CeCu2Ge2 (I4/mmm) (+2.25% biaxial strain in the (001) plane, other dimensions held) was studied in PBE, where its mean distance to the nearest neighbour equals 2.643 Å, its shortest distance from Ce to its first shell of neighbours equals 3.267 Å and its longest distance from Ce to its first shell of neighbours equals 3.325 Å. Ag2ZnHgAs2S6 (P1) (on the lattice of Ag2CdHgAs2S6) was studied in r2SCAN, where its mean distance to the nearest neighbour equals 2.351 Å and its mean distance from the Zn site to its 4 nearest neighbours equals 2.391 Å. TaPt₂S₆ (tantalum platinum sulfide) (C2/m, #12) (keeping the TaPt₂Se₆ lattice) was studied in r2SCAN+D3(BJ), where its mean distance to the nearest neighbour equals 2.432 Å and its mean distance from the S site to its 3 nearest neighbours equals 2.456 Å. La₃YO₆ (lanthanum yttrium oxide) (P3m1, #156) ((0001) in-plane biaxial strain of +1%, no out-of-plane cell relaxation) was studied in PBE, where its mean distance to the nearest neighbour equals 2.398 Å, its shortest distance from La to its first shell of neighbours equals 2.345 Å and its longest distance from La to its first shell of neighbours equals 2.697 Å.